Calculated properties

## am-Al₂O₃ with a surface OH concentration of 7.2 per nm², surface O atom (bonded to H and 2 Al; donating an H bond to O; 2.5 Å below the adsorbate-free surface's top heavy atom) beside the adsorbed product of the step O-H* + Si2Cl6 → O-Si(SiCl3)Cl2* + HCl (SiCl3 = trichlorosilyl), adsorbed at an areal density of 0.90/nm²
r²SCAN on r²SCAN+rVV10 geometries results
remark: one small patch, and a learned potential made the glass; the surface is metastable, as it has a lower form; the product may have lower forms
net Bader charge of the oxygen atom in the ground state: -1.57 e
QTAIM charge of O in the presence of the core hole, including the hole's charge: -0.91 e

## β-Si₃N₄(0001) covered with NH₂ (6.0 nm⁻²) and NH (6.0 nm⁻²), band of the C-O stretch of CO bonded to Ru (the lower in wavenumber of 2 such; one mode per cell) at the reacting site after the step Ru(dmbd)(CO)3 → Ru(dmbd)(CO)2* + CO (dmbd = 2,3-dimethylbutadiene), 1.5 nm² surface cell
rev-vdW-DF2 results
remark: not checked against measurements; the product may have lower forms
surface-normal component of the infrared intensity per cell: 0.0 km/mol

## ordered Hf₀.₅Zr₀.₅O₂ in Pc, No. 7, scandium substituting for hafnium (Sc_{Hf}), polar orthorhombic phase, Hf and Zr in alternate (001) planes, charge +1, spin 1, about C1 symmetry, nucleus: Zr with 7 O at 2.10 to 2.24 Å, 2.16 Å from the atom with the most spin
HSE06 results
remark: a lower, rearranged state exists; the isotropic part is numerically unsure by about 3 MHz; the isotropic part lacks core polarization
a_iso(⁹¹Zr): 6.39 MHz

## wurtzite ZnO in P63mc, Rh on Zn's site, neutral, 3 unpaired electrons
r2SCAN results
distance of the rhodium atom from its nominal lattice position: 0.01 Å

## the reaction WH2Cp2(g) + 5 HCHO(g) → W(s) + 5 C2H2(g) + 5 CO(g) + 6 H2(g)
ωB97M(2) with measured sublimation enthalpies results
remark: the same calculation in ωB97M-V missed its lab check
change in enthalpy on reaction, ΔH, at 298 K: 9.94 eV

## amorphous In-Zn oxide (In:Zn = 1:5), O atom (bonded to 4 Zn; 2.92 Å from the defect) at interstitial H (charge -1; as a hydroxyl; nearest metals Zn at 2.4 Å, Zn at 2.4 Å, Zn at 2.7 Å, Zn at 2.7 Å and Zn at 3.0 Å)
HSE06 on r²SCAN geometries results
remark: such values missed their lab check; a learned potential made the glass; it may ionize in a larger cell; metals trap two of the electrons, and in HSE06 such forms are almost never as stable as charge +1; includes a lasting rearrangement of the glass
¹⁷O quadrupole coupling constant (C_Q): -2.39 MHz

## clean (101̄0)-oriented AlN surface, surface Al atom (bonded to H and 3 N; 0.1 Å above the adsorbate-free surface's top heavy atom; one of 2 alike) beside reacted trisilylamine (split into H7NSi3 (on N) and 2 × H (on Al)), adsorbed at an areal density of 1.08/nm²
PBEsol ΔSCF on r²SCAN+rVV10 geometries results
remark: its lab check passed, but had no case like this; its calibration, in a metal, may not carry over; other products may be lower
Al 2p3/2 binding energy (referenced to the vacuum level of the adsorbate-free surface, calibrated to one measured line): 77.83 eV

## AlIr in Pm3̄m, No. 221, vacancy-assisted palladium migration, on the Ir sublattice, in a pair with one Ir vacancy
RPBE on r²SCAN geometries results
remark: not checked against measurements; an upper bound; activation energies built on it missed their lab check
Em (3D): 4.28 eV
energy of the highest solute–vacancy exchange transition state above the lowest-energy solute–vacancy pair: 2.63 eV